First-principles data

r2SCAN+rVV10 on rescaled r2SCAN geometries gives chlorine trapped by the titanium vacancy in titanium aluminide (TiAl) (P4/mmm) (Cl next to 4 Ti and 4 Al, one Al atom moved from its own site to a site of Ti, including the vacancy's formation, Cl taken from Cl2 gas, removed Ti referred to the pure element) (remark: not checked against measurements; run without spin, though r2SCAN would give the crystal moments) an E_sol (no ZPE) of 1.41 eV and a solution energy E_sol with r²SCAN ZPE of 1.44 eV.
r2SCAN+rVV10 predicts that a surface F atom (bonded to Hf; accepting an H bond from O; 1.7 Å below the adsorbate-free surface's top heavy atom) beside intact adsorbed H2O2 on amorphous HfO2 with 6.7 F per nm² (coverage 0.84 per nm²) (remark: one small patch, and a learned potential made the glass; the surface is metastable, as it has a lower form; a bond of the surface opens) has a fluorine–hafnium bond length of 2.01 Å and a H-to-acceptor distance in the hydrogen bond received from oxygen of 1.64 Å.
r2SCAN + T-matrix and Boltzmann transport gives Ga replacing Sn in rutile stannic oxide (P42/mnm) (charge +1, no free-carrier scattering, 1e20 defects/cm³, averaged over directions) (remark: this method missed its lab check on dopants that give free carriers; the defect's scattering is probably a little low) a thermal conductivity (lattice part, 200 K) of 44.8 W/mK, a thermal conductivity (lattice part, 400 K) of 24.2 W/mK and a thermal conductivity (lattice part, 600 K) of 16.8 W/mK.
HSE06 predicts that an As vacancy in the interfacial region of pseudomorphic Al0.25Ga0.75As on GaAs(001) (0.7 Å into the GaAs from interface 1, at a site bonded to 4 Ga) (remark: one site in one model; the defect moves or rebonds away from this site) has a net spin magnetic moment in charge state -2 of 1 μ_B, a shortest distance between Ga atoms on opposite sides of the vacancy, charge state -2 of 2.47 Å and a largest atomic Hirshfeld spin population, on Ga, charge state -2 of 0.19 μ_B.
r2SCAN+rVV10 predicts that the etch step *GaCl + *N + HF(g) + H2O(g) → *GaCl-F + *N-H + H2O(g), where F is shared with Ga and Ga (HF splitting its H-F bond over GaCl and N, with H2O as the proton's relay) on GaN(0001) with 0.75 ML Cl (relative to top-layer Ga) (at a site where one N atom starts bonded to Ga at 1.93, Ga at 1.94, Ga at 1.95, Ga at 1.98 Å, 1.05 nm² cell) (remark: not checked against measurements; a higher saddle may lie on the way; other bonds change too; the polar slab has an unscreened field; the product isn't quite the equation's; the saddle covers only a later part of the step; the saddle covers only part of the step) has a barrier for the reverse step, starting from the adsorbed products of 0.90 eV.
HSE06 ΔSCF on r2SCAN+rVV10 geometries predicts that a C atom (in C6H16NSi; bonded to 3 H and C; one of 4 alike) of the adsorbed product of the step SiH3* → SiH2* + H* (earlier: SiH3(NiPr2) dissociates at its bond to NiPr2) on bare (0001) surface of α-Al2O3 (coverage 0.73 per nm²) (remark: its lab check passed, but had no case like this; the product may have lower forms) has a BE(C 1s) relative to E_vac of the surface prior to adsorption (single-line experimental calibration) of 289.12 eV.
HSE06 on r2SCAN geometries predicts that an extra W atom in amorphous LaAlO3 (charge +5, Fermi level at mid-gap, mean over cells' lowest sites) (remark: not checked against measurements; a learned potential made the glass) has a solution energy referenced to the isolated W atom of -6.58 eV.
binary-encounter-Bethe (BEB) theory on Hartree-Fock orbitals with an ωB97M-V threshold predicts that gaseous Fe(acac)2 (name: bis(acetylacetonato)iron) (remark: not checked against measurements) has a total ionisation cross section σ_ion for 8 eV electrons of 0.0268 Å², a total ionisation cross section σ_ion for 10 eV electrons of 0.409 Å², a total ionisation cross section σ_ion for 12 eV electrons of 1.19 Å², a total ionisation cross section σ_ion for 15 eV electrons of 2.95 Å² and a total ionisation cross section σ_ion for 20 eV electrons of 8.37 Å².
rev-vdW-DF2 gives Me2Al(OiPr) on bare Pd(111) (coverage 0.95 per nm², intact) (remark: partly dissociated, with a bond stretched by over 18%) a d_min(Al_ads-Pd_surf) of 2.43 Å.
G0W0@ωB97X-D3(BJ)//ωB97X-D3(BJ) predicts that gaseous Co(C2H4)2 (name: bis(ethylene)cobalt) (remark: not checked against measurements; spin-contaminated) has a binding energy of occupied level 7, counted from the highest, with levels of like energy grouped of 9.4 eV, a binding energy of occupied level 8, counted from the highest, with levels of like energy grouped of 9.7 eV, a binding energy of occupied level 9, counted from the highest, with levels of like energy grouped of 10.4 eV, a binding energy of occupied level 10, counted from the highest, with levels of like energy grouped of 11.4 eV, a binding energy of occupied level 11, counted from the highest, with levels of like energy grouped of 11.6 eV and a binding energy of occupied level 12, counted from the highest, with levels of like energy grouped of 12.8 eV.
ωB97M-V/SMD//B3LYP-D4 gives the intermediate in the aqueous oxidation of the Si-H bond of Si(SiH3)F2-H (a cluster model of silicon) by H2O2 with HCl (3 further explicit waters, etchant at 1 mol/L, its parts already together, multistep oxidation; at this point: adduct) a Si-H WBO (bond to leaving group) of 0.84, an IAO charge on the central Si atom of 1.30 e, an IAO charge on the leaving H of -0.21 e and a WBI of the newly formed Si–O bond of 0.44.
optB88-vdW on rev-vdW-DF2 geometries predicts that an ordered monolayer of the carboxylic acid C11H5F17O2 (R-COOH → RCOO* + H*, R = 1H,1H,2H,2H-perfluorodecyl, H* on a surface anion) on pristine m-ZrO2(001) (1.86 molecules per nm², 1 per cell) (remark: not checked against measurements; the surface may rebuild to a lower form; includes a rearrangement of the surface) has a SAM formation energy per molecule vs the unfunctionalized surface and gas-phase precursor (negative if exothermic) of -3.74 eV.